At the rev-vdW-DF2 level, an ordered monolayer of the alkene C12H7F17 (C-H* + R-CH=CH2 → C-CH2CH2R*, R = 1H,1H,2H,2H-perfluorodecyl) on diamond(111), with one H on each top C atom (3.65 molecules per nm², 2 per cell) (remark: this kind of calculation missed its lab check; such tilts were far too large) shows a mean chain tilt from the substrate normal of 31.5 degrees.
According to rev-vdW-DF2, an ordered monolayer of the alkyne C20H38 (Si-H* + R-C≡CH → Si-CH=CHR*, R = octadecyl) on H-terminated Si(110) (one H per surface Si atom) (coverage 4.79 molecules nm⁻², 2 per surface cell) (remark: this kind of calculation missed its lab check; such tilts were far too large) has a mean chain tilt from the substrate normal of 35 degrees.
At the rev-vdW-DF2 level, an ordered monolayer of the carboxylic acid C8H8O2 (R-COOH → RCOO* + ½ H2, R = benzyl) on clean RuAl(110) surface (coverage 3.99 molecules nm⁻², 2 per surface cell) (remark: this kind of calculation missed its lab check; r2SCAN+rVV10's magnetism here may be an artefact; such tilts were far too large) shows a mean chain tilt from the substrate normal of 68 degrees.
At the rev-vdW-DF2 level, an ordered monolayer of the thiol C6H6S (R-SH → RS* + H*, R = phenyl, H* on a surface anion) on bare SnO2(110) in the rutile structure (coverage 3.11 molecules nm⁻², 2 per surface cell) (remark: this kind of calculation missed its lab check; sensitive to the slab's thickness; such tilts were far too large) shows a mean chain tilt from the substrate normal of 46 degrees.